First-principles data

With PBEsol, we obtain for a substitutional aluminum dopant (12-fold site) in elemental chromium (Pm-3n) (1 of 32 replaced) a substitutional energy of 0.0 eV.

Calculations on MoCo<sub>2</sub>Pt (I-4m2) with PBEsol yield a cell volume per atom of 13 Å3/atom.